## ruthenium metal in P6_3/mmc, Ge_Ru at the (0001) I1 stacking fault
DFT (r2SCAN) results
Bader charge on Ge at the site closest to the fault plane: 0.15 e
shortest interatomic distance from Ge at the site adjacent to the fault plane (closest site): 2.679 Å
QTAIM charge of Ge at a site remote from the fault: 0.18 e
distance between Ge and its closest neighboring atom, far from the fault: 2.654 Å
relaxation volume far from the fault: 0.9 Å3

## amorphous InGaZnO4 with a low mass density of 5.24 g cm⁻³, O atom (bonded to 1 In, 1 Ga and 1 Zn; 3.53 Å from the defect) at an O vacancy (charge 0; the missing O was bonded to 1 In, 1 Ga and 1 Zn; nearest metals In at 1.4 Å, Ga at 1.4 Å, Zn at 2.6 Å, Zn at 3.4 Å and Zn at 3.5 Å)
DFT (r2SCAN) results
remark: such values missed their lab check; a learned potential made the glass
¹⁷O NMR quadrupolar coupling parameter C_Q: 4.96 MHz
electric field gradient asymmetry parameter: 0.17

## single gas-phase pair of neutral Y and Sn atoms, lowest electronic state found, relative to the separated-atom limit
scalar-relativistic LDA results
remark: not checked against measurements
E_int at R = 0.7 Å: 970.6 eV
E_int at R = 0.8 Å: 580.4 eV
E_int at R = 0.9 Å: 357.6 eV
E_int at R = 1 Å: 229.6 eV
E_int at R = 1.1 Å: 152.1 eV
E_int at R = 1.2 Å: 102.5 eV

## Ta-site Ge in amorphous Ta36Si14N50, avg. over sites
PBEsol on r2SCAN geometries results
remark: not checked against measurements; a learned potential made the glass; only 1 site gave a value; sites were chosen for an easy hop of the host's atom
vacancy binding energy, Eb, with a neighbouring Ta vacancy (positive if attractive): -0.03 eV
barrier to jump into a neighbouring Ta vacancy: 0.81 eV
vacancy-assisted diffusion activation energy measured from the Ta self-diffusion value (difference of migration barriers, less the binding to the vacancy): -0.14 eV

## the aqueous cleavage of the Si-O bond of Si(OSiH3)F2-OSiH3 (a cluster model of SiO2) by H2PO4⁻, 3 further explicit waters, etchant at 1 mol/L, associative path
ωB97M-V/SMD//B3LYP-D4 results
remark: this method missed its lab check
Gibbs free energy of the reactant complex relative to the separated reactants at 25 °C: 21.5 kJ mol⁻¹
G_rel of the 1st intermediate (adduct, T = 25 °C, referenced to separated reactants): 2.0 kJ mol⁻¹
ΔG_TS2 relative to the free reactants (Si-O bond forming, T = 25 °C): 30.6 kJ mol⁻¹
ΔG of the second intermediate vs. separated reactants (adduct, 25 °C): 16.2 kJ mol⁻¹
Gibbs free energy of the third intermediate (adduct) relative to the separated reactants at 25 °C: 36.2 kJ mol⁻¹
free energy ΔG of the fourth reaction intermediate referenced to infinitely separated reactants (adduct, 25 °C): 32.3 kJ mol⁻¹

## electron-induced dipolar dissociation of gaseous RhI2 into I⁻ and RhI⁺
CCSD(T)//ωB97X-D3(BJ) results
remark: not checked against measurements; a ground state's spin is unsure
minimum energy thermochemically required for the reaction at 0 K: 7.30 eV

## monoclinic HfO2(-111) hydroxylated to 2.3 bridged and 2.3 terminal OH groups/nm², C atom (bonded to H, 2 C and Ru; one of 4 alike) of intact adsorbed tricarbonyl(1,3-cyclohexadiene)ruthenium, adsorbed at a surface density of 0.76 × 10¹⁴ per cm²
r2SCAN on r2SCAN+rVV10 geometries results
ground-state q_Bader(C): -0.15 e
final-state partial charge on C from Bader analysis, including the charge of the core hole: -1.14 e
core-hole-induced increase in the adsorbate's Bader electron count (overestimates CT): 0.07
range of initial-state C 1s core-level shifts among like atoms (max − min): 0.40 eV

## rutile polymorph of TiO2, (110) film clamped to the lattice of IrO2, space group Cmm2, the ideal rutile cell's axes a ≤ b
DFT-PBEsol results
remark: not checked against measurements; the cell is polar, so this may be a frozen ferroelectric's response; undoped rutile TiO2 comes out much too soft
ionic polarization P_ion (nominal charges): 46.2 μC/cm2

## In-Ga-O in the amorphous phase (In:Ga at. ratio 1:5), Ga atom (neighbours O at 1.90, 1.91, 1.99, 2.00 and 2.07 Å; nearest metal Ga at 3.05 Å; 4.89 Å from the defect) at an O vacancy (charge +1; the missing O was bonded to 3 Ga; nearest metals Ga at 1.2 Å, Ga at 1.8 Å, Ga at 3.3 Å, Ga at 3.6 Å and Ga at 3.6 Å)
HSE06 on r2SCAN geometries results
remark: not checked against measurements; a learned potential made the glass; this method's Ga and In couplings were 30 to 70% too small in two measured radicals; the isotropic part lacks core polarization; this form is never the stable one in HSE06
isotropic average Tr(A)/3 of the ⁶⁹Ga hyperfine tensor: 84.0 MHz
⁶⁹Ga hyperfine tensor eigenvalue closest to zero: 82.0 MHz
intermediate-magnitude principal value of the ⁶⁹Ga hyperfine tensor: 82.0 MHz
⁶⁹Ga hyperfine tensor eigenvalue of greatest magnitude: 88.0 MHz

## wurtzite-type GaN with gadolinium substituted on 8.33% of the cation sites, -1% biaxially strained (0001) film, disorder represented by a single Ga44Gd4N48 SQS, concerted polarization flip through the flat-layered hexagonal structure
DFT-PBEsol results
spontaneous polarisation along c, taken as half the switched charge: 131.2 μC/cm2

## single gas-phase pair of neutral Nb and Tc atoms, lowest state identified, atoms colliding head-on, vs. initial relative kinetic energy
scalar-relativistic CCSD(T) results
remark: not checked against measurements
minimum approach distance at an energy of 300 eV: 0.901 Å
minimum approach distance at an energy of 1000 eV: 0.671 Å
minimum approach distance at an energy of 3000 eV: 0.4755 Å

## adsorbate-free cubic-phase TaN(100) with structural distortion, surface Ta atom (bonded to 5 N, and to C of the adsorbate; 0.7 Å below the adsorbate-free surface's top heavy atom) beside reacted SiMe3(NHSiMe3) (split into C3H10NSi (on Ta) and C3H9Si (on Ta)), adsorbed at a surface density of 0.65 × 10¹⁴ per cm²
r2SCAN ΔSCF on r2SCAN+rVV10 geometries results
remark: its lab check passed, but had no case like this; the thin slab distorts; the surface is metastable, as it has a lower form; the slab is probably too thin, so it may be 0.4 eV off; other products may be lower
XPS chemical shift of Ta 4f7/2 from the substrate component: -0.09 eV
Ta 4f7/2 XPS shift due to initial-state effects, measured from the substrate's own peak: -0.17 eV
Ta 4f7/2 core-level shift from the substrate line (final-state part only): 0.08 eV